oxygen vacancy with incorporated fluorine near the interface between amorphous HfO2 and the amorphous InGa3Zn2O8 beneath it (distance from interface 1 into the amorphous InGa3Zn2O8: 1.4 Å) was studied in r2SCAN meta-GGA (remark: one site in one model; includes a wider rearrangement of the stack; a lower structure may be missing; not checked against measurements), where its fluorine binding energy (positive when bound, relative to the free atom) for EF at the top of the valence band of amorphous InGa3Zn2O8 equals 2.25 eV, its binding energy with respect to atomic F (positive = exothermic binding) at EF = EV + Eg/2 of amorphous InGa3Zn2O8 equals 3.11 eV and its binding energy Eb referenced to an isolated F atom, positive for a bound state, for the Fermi level at the conduction band minimum of amorphous InGa3Zn2O8 equals 3.96 eV.

Within HISS, a normal Si-Si bond with added fluorine near the Si(001)/SiO2 interface in model 3 (1.6 Å on the silicon side of interface no. 1) (remark: one site in one model; the passivant doesn't stay bonded at the defect; the defect moves or rebonds away from this site; not checked against measurements) is found to have a binding energy with respect to atomic F (positive = exothermic binding), q = +1 → +1 of 5.63 eV, a binding energy with respect to atomic F (positive = exothermic binding), q = 0 → 0 of 4.47 eV, a binding energy relative to an isolated F atom with the Fermi level at the Si valence band maximum (positive = bound) of 4.75 eV, a F binding energy with respect to the isolated atom, Fermi energy at the centre of the Si band gap (positive if binding is favourable) of 4.47 eV and a binding energy relative to an isolated F atom with the Fermi level at the Si conduction band minimum (positive = bound) of 4.47 eV.

oxygen vacancy with incorporated fluorine near the interface of amorphous SiO2 on amorphous InGaZnO4, model 2 (distance from interface 1 into the amorphous InGaZnO4: 3.2 Å) was studied in r2SCAN meta-GGA (remark: one site in one model; a nearby site is lower; a lower state of another sort isn't counted; a lower structure may be missing; includes a wider rearrangement of the stack; not checked against measurements), where its fluorine binding energy (positive when bound, relative to the free atom) for EF at the top of the valence band of amorphous InGaZnO4 equals 5.40 eV and its binding energy with respect to atomic F (positive = exothermic binding) at EF = EV + Eg/2 of amorphous InGaZnO4 equals 6.15 eV.

a Si dangling bond (backed by three C) with added F near the interface of nitrided SiO2 on the polar faces of 4H-SiC (0.7 Å into the 4H-SiC from interface 1, the Si face, (0001), of 4H-SiC against nitrided SiO2) was studied in r2SCAN meta-GGA (remark: one site in one model; the site was built around H, so may be tight; a lower structure may be missing; not checked against measurements), where its binding energy with respect to atomic F (positive = exothermic binding), q = 0 → 0 equals 6.59 eV, its F binding energy EB w.r.t. the free atom in the p-type limit (EF at the VBM of 4H-SiC, positive means bound) equals 5.52 eV, its energy cost of removing the bound F as a free atom with EF at mid-gap of 4H-SiC equals 6.59 eV and its F removal energy referenced to the free atom at EF = Ev + Eg of 4H-SiC (positive if bound) equals 6.43 eV.

Al_Ga-F complex near the a-Al2O3/a-InGaZnO4 interface (distance from interface 1 into the amorphous InGaZnO4: 2.2 Å) was studied in r2SCAN meta-GGA (remark: one site in one model; an unsure charge correction; not checked against measurements), where its binding energy with respect to atomic F (positive = exothermic binding) at EF = EV + Eg/2 of amorphous InGaZnO4 equals 3.25 eV and its binding energy Eb referenced to an isolated F atom, positive for a bound state, for the Fermi level at the conduction band minimum of amorphous InGaZnO4 equals 4.00 eV.

oxygen vacancy with incorporated fluorine near the interface between amorphous Al2O3 and the amorphous InGaZn4O7 beneath it (distance from interface 1 into the amorphous InGaZn4O7: 2.2 Å) was studied in HSE06 hybrid DFT (remark: one site in one model; a lower structure may be missing; not checked against measurements), where its fluorine binding energy (positive when bound, relative to the free atom) for EF at the top of the valence band of amorphous InGaZn4O7 equals 3.82 eV and its binding energy with respect to atomic F (positive = exothermic binding) at EF = EV + Eg/2 of amorphous InGaZn4O7 equals 5.06 eV.

Within HSE06 hybrid DFT, a Si dangling bond (backed by two N and one O) with added F near the interface of Si4O5N2 on Si(001) (distance from interface 1 into the amorphous Si4O5N2: 4.1 Å) (remark: one site in one model; the site was built around H, so may be tight; a lower structure may be missing; not checked against measurements) is found to have a binding energy with respect to atomic F (positive = exothermic binding), q = 0 → 0 of 5.44 eV, a binding energy relative to an isolated F atom with the Fermi level at the Si valence band maximum (positive = bound) of 5.44 eV, a F binding energy with respect to the isolated atom, Fermi energy at the centre of the Si band gap (positive if binding is favourable) of 5.44 eV and a binding energy relative to an isolated F atom with the Fermi level at the Si conduction band minimum (positive = bound) of 5.44 eV.

the F-decorated •Si≡Si_3 center in the near-interface region of a HfO2/Si(001) stack (depth 0.6 Å in the Si, upper (001) face against HfO2, interface 1) was studied in HISS (remark: one site in one model; a nearby site is lower; a lower state of another sort isn't counted; the site was built around H, so may be tight; a lower structure may be missing; not checked against measurements), where its binding energy relative to an isolated F atom with the Fermi level at the Si valence band maximum (positive = bound) equals 5.27 eV.

an As dangling bond (backed by two Ga and one In) with added F near the interface of Al2O3 on In0.5Ga0.5As(110) (0.6 Å into the In0.5Ga0.5As from interface 1, the upper (110) face of In0.5Ga0.5As against Al2O3) was studied in r2SCAN meta-GGA (remark: one site in one model; the defect moves or rebonds away from this site; the site was built around H, so may be tight; a lower structure may be missing; the passivant doesn't stay bonded at the defect; not checked against measurements), where its binding energy with respect to atomic F (positive = exothermic binding), q = 0 → 0 equals 4.80 eV, its binding energy with respect to atomic F (positive = exothermic binding), q = -1 → -1 equals 4.71 eV, its binding energy of F in the p-type limit (EF at the In0.5Ga0.5As VBM, free-atom reference, positive if bound) equals 5.02 eV, its binding energy relative to an isolated F atom with the Fermi level at midgap of In0.5Ga0.5As (positive = bound) equals 5.11 eV and its binding energy relative to an isolated F atom with the Fermi level at the conduction band minimum of In0.5Ga0.5As (positive = bound) equals 5.21 eV.

Within r2SCAN meta-GGA, oxygen vacancy with incorporated fluorine near the interface between amorphous HfO2 and the amorphous In2O3 beneath it (distance from interface 1 into the amorphous In2O3: 2.4 Å) (remark: one site in one model; a lower structure may be missing; not checked against measurements) is found to have a fluorine binding energy (positive when bound, relative to the free atom) for EF at the top of the valence band of amorphous In2O3 of 3.57 eV, a binding energy with respect to atomic F (positive = exothermic binding) at EF = EV + Eg/2 of amorphous In2O3 of 4.14 eV and a binding energy Eb referenced to an isolated F atom, positive for a bound state, for the Fermi level at the conduction band minimum of amorphous In2O3 of 4.70 eV.

oxygen vacancy with incorporated fluorine near the interface between amorphous Al2O3 and the amorphous In3GaZn2O8 beneath it (distance from interface 1 into the amorphous In3GaZn2O8: 1.3 Å) was studied in HSE06 hybrid DFT (remark: one site in one model; a nearby site is lower; a lower state of another sort isn't counted; a lower structure may be missing; not checked against measurements), where its fluorine binding energy (positive when bound, relative to the free atom) for EF at the top of the valence band of amorphous In3GaZn2O8 equals 2.73 eV, its binding energy with respect to atomic F (positive = exothermic binding) at EF = EV + Eg/2 of amorphous In3GaZn2O8 equals 3.87 eV and its binding energy Eb referenced to an isolated F atom, positive for a bound state, for the Fermi level at the conduction band minimum of amorphous In3GaZn2O8 equals 5.00 eV.

Within HSE06 hybrid DFT, oxygen vacancy with incorporated fluorine near the interface between amorphous Al2O3 and the amorphous SiO2 beneath it (distance from interface 1 into the amorphous Al2O3: 0.6 Å) (remark: one site in one model; a lower structure may be missing; includes a wider rearrangement of the stack; an unsure charge correction; not checked against measurements) is found to have a fluorine binding energy (positive when bound, relative to the free atom) for EF at the top of the valence band of amorphous Al2O3 of 4.23 eV.

oxygen vacancy with incorporated fluorine near the interface between amorphous HfO2 and the amorphous InGaZn4O7 beneath it (distance from interface 1 into the amorphous HfO2: 5.4 Å) was studied in r2SCAN meta-GGA (remark: one site in one model; the defect moves or rebonds away from this site; a lower structure may be missing; not checked against measurements), where its fluorine binding energy (positive when bound, relative to the free atom) for EF at the top of the valence band of amorphous InGaZn4O7 equals 2.74 eV, its binding energy with respect to atomic F (positive = exothermic binding) at EF = EV + Eg/2 of amorphous InGaZn4O7 equals 3.40 eV and its binding energy Eb referenced to an isolated F atom, positive for a bound state, for the Fermi level at the conduction band minimum of amorphous InGaZn4O7 equals 4.06 eV.

a complex of one oxygen vacancy and one added fluorine atom near the boundary between an amorphous Al2O3 film and bixbyite-phase In2O3(001) (distance from interface 1 into the amorphous Al2O3: 5.2 Å) was studied in HISS (remark: one site in one model; the defect moves or rebonds away from this site; includes a wider rearrangement of the stack; not checked against measurements), where its binding energy with respect to atomic F (positive = exothermic binding), q = +1 → +1 equals 7.60 eV and its binding energy relative to an isolated F atom with the Fermi level at the conduction band minimum of bixbyite In2O3 (positive = bound) equals 7.60 eV.

Within HSE06 hybrid DFT, a Si dangling bond (back-bonded to one Ge, one O and one Si) with added F near the interface between HfO2/SiO2 and Si0.5Ge0.5(001) strained to the Si lattice (0.4 Å into the Si0.5Ge0.5 from interface 4, lower (001) face of Si0.5Ge0.5 against SiO2) (remark: one site in one model; the site was built around H, so may be tight; a lower structure may be missing; not checked against measurements) is found to have a binding energy with respect to atomic F (positive = exothermic binding), q = 0 → 0 of 6.23 eV, a binding energy of F in the p-type limit (EF at the Si0.5Ge0.5 VBM, free-atom reference, positive if bound) of 6.23 eV, a binding energy relative to an isolated F atom with the Fermi level at midgap of Si0.5Ge0.5 (positive = bound) of 6.23 eV and a binding energy relative to an isolated F atom with the Fermi level at the conduction band minimum of Si0.5Ge0.5 (positive = bound) of 6.00 eV.

Within HSE06 hybrid DFT, an O vacancy with added F near the interface of amorphous HfO2 on amorphous InGaZnO4 (2.4 Å into the amorphous InGaZnO4 from interface 1) (remark: one site in one model; includes a wider rearrangement of the stack; not checked against measurements) is found to have a binding energy with respect to atomic F (positive = exothermic binding), q = +1 → +1 of 5.48 eV.

Within HISS, a Si dangling bond (backed by two Ge and one O) with added F near the interface of HfO2/SiO2 on Si0.75Ge0.25(001) strained to Si (0.4 Å into the Si0.75Ge0.25 from interface 4, lower (001) face of Si0.75Ge0.25 against SiO2) (remark: one site in one model; the site was built around H, so may be tight; a lower structure may be missing; not checked against measurements) is found to have a binding energy with respect to atomic F (positive = exothermic binding), q = 0 → 0 of 6.36 eV, a binding energy of F in the p-type limit (EF at the Si0.75Ge0.25 VBM, free-atom reference, positive if bound) of 6.30 eV, a binding energy relative to an isolated F atom with the Fermi level at midgap of Si0.75Ge0.25 (positive = bound) of 6.36 eV and a binding energy relative to an isolated F atom with the Fermi level at the conduction band minimum of Si0.75Ge0.25 (positive = bound) of 6.23 eV.

Within HSE06+D3(BJ), an O vacancy with added F near the interface of amorphous HfO2 on monolayer MoS2 (distance from interface 1 into the amorphous HfO2: 1.1 Å) (remark: one site in one model; the defect moves or rebonds away from this site; a lower structure may be missing; not checked against measurements) is found to have a binding energy (positive if bound) relative to a free F atom (Fermi level at the VBM of monolayer MoS2) of 3.21 eV, a binding energy (positive if bound) relative to a free F atom (Fermi level at mid-gap of monolayer MoS2) of 4.27 eV and a binding energy (positive if bound) relative to a free F atom (Fermi level at the CBM of monolayer MoS2) of 5.33 eV.

the F-decorated •Si≡Si_3 center in the near-interface region of a Si2N2O/Si(001) stack (1.0 Å on the silicon side of interface no. 2) was studied in r2SCAN meta-GGA (remark: one site in one model; the site was built around H, so may be tight; a lower structure may be missing; not checked against measurements), where its binding energy with respect to atomic F (positive = exothermic binding), q = 0 → 0 equals 5.51 eV, its binding energy relative to an isolated F atom with the Fermi level at the Si valence band maximum (positive = bound) equals 5.51 eV, its F binding energy with respect to the isolated atom, Fermi energy at the centre of the Si band gap (positive if binding is favourable) equals 5.51 eV and its binding energy relative to an isolated F atom with the Fermi level at the Si conduction band minimum (positive = bound) equals 5.42 eV.

a Ga dangling bond (backed by three N) with added F near the interface of SiO2 on the polar faces of Al0.25Ga0.75N (0.5 Å inside Al0.25Ga0.75N from interface 1, where its (0001) metal face meets SiO2) was studied in r2SCAN meta-GGA (remark: one site in one model; the site was built around H, so may be tight; a lower structure may be missing; the passivant doesn't stay bonded at the defect; the defect moves or rebonds away from this site; not checked against measurements), where its binding energy with respect to atomic F (positive = exothermic binding), q = 0 → 0 equals 6.42 eV, its binding energy with respect to atomic F (positive = exothermic binding), q = -1 → -1 equals 6.40 eV, its binding energy of F in the p-type limit (EF at the Al0.25Ga0.75N VBM, free-atom reference, positive if bound) equals 3.96 eV, its binding energy relative to an isolated F atom with the Fermi level at midgap of Al0.25Ga0.75N (positive = bound) equals 5.41 eV and its binding energy relative to an isolated F atom with the Fermi level at the conduction band minimum of Al0.25Ga0.75N (positive = bound) equals 6.42 eV.

Within HSE06 hybrid DFT, a Si dangling bond (backed by two Si and one Ge) with added F near the interface of SiO2 on Si0.75Ge0.25(110) strained to Si (0.9 Å into the Si0.75Ge0.25 from interface 2) (remark: one site in one model; the site was built around H, so may be tight; a lower structure may be missing; not checked against measurements) is found to have a binding energy with respect to atomic F (positive = exothermic binding), q = 0 → 0 of 5.30 eV, a binding energy of F in the p-type limit (EF at the Si0.75Ge0.25 VBM, free-atom reference, positive if bound) of 5.30 eV, a binding energy relative to an isolated F atom with the Fermi level at midgap of Si0.75Ge0.25 (positive = bound) of 5.30 eV and a binding energy relative to an isolated F atom with the Fermi level at the conduction band minimum of Si0.75Ge0.25 (positive = bound) of 5.30 eV.

a near-interface Ge2O≡Ge• center with added F in GeO2/Ge(001) (0.8 Å on the germanium side of interface no. 1) was studied in r2SCAN meta-GGA (remark: one site in one model; the site was built around H, so may be tight; a lower structure may be missing; not checked against measurements), where its binding energy with respect to atomic F (positive = exothermic binding), q = 0 → 0 equals 4.70 eV, its binding energy relative to an isolated F atom with the Fermi level at the Ge valence band maximum (positive = bound) equals 4.70 eV, its F binding energy with respect to the isolated atom, Fermi energy at the centre of the Ge band gap (positive if binding is favourable) equals 4.62 eV and its binding energy relative to an isolated F atom with the Fermi level at the Ge conduction band minimum (positive = bound) equals 4.49 eV.

Within r2SCAN meta-GGA, oxygen vacancy with incorporated fluorine near the interface between amorphous HfO2 and the amorphous In3GaZn2O8 beneath it (distance from interface 1 into the amorphous In3GaZn2O8: 0.5 Å) (remark: one site in one model; a lower structure may be missing; not checked against measurements) is found to have a fluorine binding energy (positive when bound, relative to the free atom) for EF at the top of the valence band of amorphous In3GaZn2O8 of 4.95 eV and a binding energy with respect to atomic F (positive = exothermic binding) at EF = EV + Eg/2 of amorphous In3GaZn2O8 of 5.54 eV.

a Ge dangling bond (backed by two Si and one Ge) with added F near the interface of SiO2 on relaxed Si0.25Ge0.75(001) (1.4 Å into the Si0.25Ge0.75 from interface 1) was studied in HISS (remark: one site in one model; the site was built around H, so may be tight; a lower structure may be missing; not checked against measurements), where its binding energy with respect to atomic F (positive = exothermic binding), q = 0 → 0 equals 4.66 eV, its binding energy of F in the p-type limit (EF at the Si0.25Ge0.75 VBM, free-atom reference, positive if bound) equals 4.61 eV, its binding energy relative to an isolated F atom with the Fermi level at midgap of Si0.25Ge0.75 (positive = bound) equals 4.66 eV and its binding energy relative to an isolated F atom with the Fermi level at the conduction band minimum of Si0.25Ge0.75 (positive = bound) equals 4.33 eV.